Simulation summary

r2SCAN gives Ti12Zr4Cs8O35Te [P1] a bulk modulus of 45 GPa. r2SCAN gives MgLa2O2 [I4/mmm] a formation energy of -2.46 eV/atom. r2SCAN gives Ag3PbZn2O6 [C2/m] a formation energy of -0.83 eV/atom. r2SCAN gives Pd2Y [Fd-3m] a shear modulus of 45 GPa and a Young's modulus of 120 GPa.